{"formula": "am-InGaZnO₄", "case": "mean spectrum of 8 random O atoms, pristine, quenched model 6, 1 eV broadening, energies calibrated against the measured ZnO peak", "xc": "LAK with a full core hole on r²SCAN geometries", "remark": "such values missed their lab check; a learned potential made the glass", "O K-edge onset energy (σ = 0.25 Mb) [eV]": 532.11, "spectral centroid Ec of the oxygen K-edge absorption in the range 528 to 548 eV [eV]": 538.54, "energy of the absorption maximum in the single-peaked O K-edge spectrum [eV]": 535.0}
{"formula": "Cu_6 cluster on monolayer MoTe₂", "case": "adsorbed without reacting with the surface", "xc": "rev-vdW-DF2", "remark": "the same calculation in r2SCAN+rVV10 missed its lab check", "energy of the heaped or upright form less the flat-lying form [eV]": -0.10}
{"formula": "oxygen vacancy (V_O) in amorphous gallium zinc oxide with Ga:Zn = 1:1", "case": "averaged over 5 sites with 1 Ga and 3 Zn around the O site", "xc": "HSE", "remark": "a learned potential made the glass; not checked against measurements; the RPA puts such levels lower in energy", "trap depth of ε(+2/0) below the CBM, no hop between the two charge states [eV]": 0.66}
{"formula": "hydrogenated amorphous silicon carbonitride (a-SiCN:H, 39 at.% H, Si₃₆N₂₂C₂₈H₅₄ cell)", "case": "reaction Si-H + CH3OH → Si-OCH3 + H2 of one molecule with one Si-H bond, for one typical Si–H bond of length 1.49 Å, with Si bound to 2 H and 2 C and the departing H bound to 1 Si", "xc": "rev-vdW-DF2 on r²SCAN+rVV10 geometries", "remark": "the same calculation in r2SCAN+rVV10 missed its lab check on reaction energies; the glass is a bond-switching model", "reaction energy (relative to the gas-phase molecule and pristine glass, by-product in the gas phase, negative if exothermic) [eV]": -0.93}
{"formula": "surface reaction SiCl₃CH₂CHCH₂* → SiCl₂CH₂CHCH₂* + Cl* on the Si-terminated MnP-type RhSi(011) surface (axes b < a < c)", "xc": "harmonic transition-state theory on optB88-vdW//rev-vdW-DF2", "remark": "the same calculation in rev-vdW-DF2 missed its lab check on barriers", "lg(k_fwd/s⁻¹) at 200 °C": 2.6, "lg(k_fwd/s⁻¹) at 300 °C": 4.4, "lg(k_fwd/s⁻¹) at 400 °C": 5.6, "log10 of the backward rate constant in site⁻¹ s⁻¹ at 300 °C and unit coverages": -5.5, "log10 of the probability of reaction per surface impingement from the gas at 300 °C": -4.5}
{"formula": "(101) face of alpha-cristobalite SiO₂ carrying 4.9 hydroxyls per square nanometre as single silanols", "case": "Al atom (in AlCl; bonded to Cl, and to 2 O and Si of the surface) of reacted AlCl (turned into AlClHO (with OH from the slab, on O and Si)), θ = 0.61 nm⁻²", "xc": "HSE06 ΔSCF on r²SCAN+rVV10 geometries", "remark": "its lab check passed, but had no case like this; its calibration, in a metal, may not carry over; other products may be lower", "Al 2p3/2 binding energy (referenced to the vacuum level of the adsorbate-free surface, calibrated to one measured line) [eV]": 80.17}
{"formula": "a shorted capacitor of polar (Pca21) Hf0.5Zr0.5O2 (001) between Ag(111) electrodes", "case": "8 cation planes thick, ordered alloy, fcc Ag strained to fit the film, abrupt single-domain model, polarization counted from cubic fluorite", "xc": "r²SCAN+rVV10", "remark": "this method missed its lab check; includes any change in the interface's bonding", "electron barrier with polarization pointing away from the electrode minus that with it pointing toward the electrode [eV]": -0.23, "ferroelectric modulation of the electron barrier height after scaling to a thick film (polarisation away from minus towards the electrode) [eV]": -0.21, "λ_eff of the electrode/film interface [angstrom]": -0.017}
{"formula": "intermetallic Hf₂Cd", "sg": "I4/mmm, No. 139", "xc": "GGA-PBEsol", "lattice parameter along the a axis [angstrom]": 3.042, "c-axis length [angstrom]": 13.577, "experiment": "a = 3.27, c = 11.88 Å (MoSi2 type)"}
{"formula": "4H-SiC", "case": "interstitial C, N↑ − N↓ equivalent to 1 μB at q = -1 and 0 μB at q = -2", "xc": "HSE", "(−/2−) CTL above the VBM [eV]": 2.75, "(−/2−) CTL below the CBM [eV]": 0.39}
{"formula": "gas-phase dissociative ionization e⁻ + CdMe → Cd⁺ + CH3 + 2 e⁻", "xc": "CCSD(T)//ωB97X-D3(BJ)", "remark": "not checked against measurements", "reaction threshold energy from thermochemistry at 0 K [eV]": 9.31}
{"formula": "polar orthorhombic (space group No. 29, Pca2_1) ZrO₂ containing Nb on 12.5% of cation sites and compensating cation-site vacancies on 3.12% of cation sites", "case": "fully relaxed, one Zr₂₇Nb₄O₆₄ SQS, uniform switching through the tetragonal P4_2/nmc structure", "xc": "GGA-PBEsol", "remark": "not checked against measurements; the tetragonal structure is distorted", "ferroelectric switching barrier [meV per formula unit]": 42.5, "energy of the switched state relative to the initial state, with the dopant sites unchanged [meV per formula unit]": 4.7, "ferroelectric polarization Ps along c, half of the total reversal 2P_s [μC cm⁻²]": 55.7}
{"formula": "AlN", "sg": "P63mc", "case": "ordered alloy with Cd on 1 of 8 Al sites, wurtzite structure, neutral Al7CdN8 cell of symmetry P3m1, in shear on (10-10) along [-12-10], other stresses relaxed", "xc": "r²SCAN", "bond distance r_Al–N (bond with the largest elongation, shear strain 0%) [angstrom]": 1.917, "bond distance r_Al–N (bond with the largest elongation, shear strain 1.4%) [angstrom]": 1.921, "bond distance r_Al–N (bond with the largest elongation, shear strain 3.5%) [angstrom]": 1.928, "bond distance r_Al–N (bond with the largest elongation, shear strain 7%) [angstrom]": 1.939, "bond distance r_Al–N (bond with the largest elongation, shear strain 10.5%) [angstrom]": 1.951, "bond distance r_Al–N (bond with the largest elongation, shear strain 14%) [angstrom]": 1.962}
{"formula": "HexSH adsorbed on Ru(0001), with a quarter layer of O in hcp hollows (2×2)", "case": "adsorbed without dissociation, 0.99/nm²", "xc": "rev-vdW-DF2", "remark": "not checked against measurements", "binding energy to the surface (negative if bound) [eV]": -1.93}
{"formula": "vacuum-separated HfO₂ (001) slab containing 4 cation layers and constructed from the monoclinic structure (space group P21/c)", "case": "after in-plane lattice relaxation, areas referred to the as-cut slab, bare surfaces", "xc": "PBEsol on r²SCAN+rVV10 geometries", "remark": "not checked against measurements; the film left that phase as it relaxed, and what it became depends on the search", "slab energy in excess of the bulk crystal divided by the total area of both surfaces [J/m²]": 1.090, "E_rel (reference: bulk monoclinic P21/c) [meV per cation]": 448.5, "absolute electrostatic potential energy difference between the vacuum regions on either side of the slab [eV]": 0.00}
{"formula": "clean W(110) surface", "case": "reaction HfCp(NMe2)3 → C11H22HfN3* + H* (by C-H scission; HfCp(NMe2)3 = (cyclopentadienyl)tris(dimethylamido)hafnium) at a full inhibitor layer of butylamine (bound by BuNH2 → C4H10N* + ½ H2; 6.1 per nm²), cell footprint 1.48 nm², gas pressure set to 10 Pa", "xc": "transition-state theory on r²SCAN+rVV10", "remark": "not checked against measurements; from a constrained structure, not a true saddle; the final products' energy is unknown; the inhibitors move aside, over an unknown barrier; with estimated vibrations", "base-10 logarithm of the per-site net rate in s⁻¹ at 150 °C, assuming no competing reactions": -90.6, "base-10 logarithm of the per-site net rate in s⁻¹ at 250 °C, assuming no competing reactions": -74.7, "base-10 logarithm of the per-site net rate in s⁻¹ at 350 °C, assuming no competing reactions": -63.8}
{"formula": "(Al + Cl)-doped rutile TiO₂ (8-f.u. cell, 2 Ti replaced with Al, 2 O replaced with Cl)", "case": "space group Cm, lowest-energy configuration sampled, fully relaxed at zero pressure, a ≤ b in the parent rutile frame", "xc": "GGA-PBEsol", "remark": "not checked against measurements; undoped rutile TiO2 comes out much too soft; includes local shifts around the defects", "mean Ti polar displacement ⟨ua⟩ [angstrom]": 0.073, "site-averaged Ti polar displacement δb [angstrom]": 0.073, "mean polar off-centring of titanium along the c axis [angstrom]": 0.047}